Calculated properties

| Compound | Symmetry | Functional | Intraband plasma frequency [eV] | Root-mean-square Fermi velocity [×10⁵ m/s] | Resistivity–mean free path product (ρλ) [×10⁻¹⁶ Ω m²] | Lowest plasma frequency ω_p [eV] | Largest intraband plasma frequency [eV] | Resistivity × MFP along the best axis [×10⁻¹⁶ Ω m²] |
|---|---|---|---|---|---|---|---|---|
| Ce₂Sm₂C₂I₂Br₃ | C2/m | r2SCAN+rVV10 | 1.69 | 4.08 | 73.8 | 0.50 | 2.76 | 28.2 |
| gold indium germanide (Au₆InGe₂) | C2/m | DFT-r2SCAN | 5.30 | 8.34 | 15.7 | 4.05 | 6.23 | 12.3 |
| chromium thorium nitride (CrTh₂N₃) | Immm | DFT-r2SCAN | 2.45 | 5.26 | 43.6 | 0.84 | 3.34 | 25.0 |
| Mg5Pt4Cu | P4/mmm | DFT-r2SCAN | 6.42 | 10.3 | 13.1 | 5.98 | 7.22 | 11.2 |